Simulation summary

HSE predicts that Te substituting for Cl in Cs2AgInCl6 (I4/mmm) (1 in 18) has a substitution energy of 3.19 eV.
PET-OMat-S (machine-learned potential) gives a vanadium dopant on a molybdenum site in cubic ZnMo3 (Pm-3n, no. 223) (on 1 of 24 sublattice sites) a substitution energy of -0.08 eV.
HSE gives Se substituting for O (site 3 of 4) in BaTeO4 (P21/c) (1 in 32) a substitution energy of 3.18 eV.
rVV10 gives an oxygen dopant on a sulfur site (site 1 of 4) in trigonal Hf4S4Se3Te (P3m1, no. 156) (on 1 of 12 sublattice sites) a substitution energy of -2.19 eV.
GGA-PBEsol gives a hafnium dopant on a tantalum site in beta-TaNO (P21/c, no. 14) (on 1 of 8 sublattice sites) a substitution energy of 0.32 eV.
r²SCAN predicts that a carbon dopant on a boron site in primitive tetragonal Rh4YB4 (on 1 of 16 sublattice sites) has a substitution energy of 1.75 eV.
HSE predicts that a platinum dopant on an iridium site (site 1 of 3) in orthorhombic InIr4Ca2Ge3 (C222, no. 21) (on 1 of 12 sublattice sites) has a substitution energy of -0.21 eV.
r²SCAN+rVV10 gives a gold dopant on a palladium site in tetragonal Ag2PdY3 (P4/mmm, no. 123) (on 1 of 4 sublattice sites) a substitution energy of -0.11 eV.
vdW-DF-cx predicts that a zinc dopant on a copper site in tetragonal Ga2Cu2Ag (P4/mbm, no. 127) (on 1 of 12 sublattice sites) (remark: doubtful: it includes the strain energy of another functional's geometry) has a substitution energy of 0.45 eV.
MS-PBEl gives Tl substituting for In (4-fold site) in Ba2In2O5 (Ima2) (1 in 8) (remark: doubtful: it includes the strain energy of another functional's geometry) a substitution energy of 2.01 eV.
HSE gives a rhodium dopant on a cobalt site (site 2 of 3) in orthorhombic Co5La2B4 (Fmmm, no. 69) (on 1 of 15 sublattice sites) a substitution energy of -1.22 eV.
PET-OMat-S+D3(BJ) (machine-learned potential) predicts that a sodium dopant on a zinc site (site 2 of 8) in trigonal ZnS (zinc(II) sulfide) (P3m1, no. 156) (on 1 of 24 sublattice sites) has a substitution energy of 0.74 eV.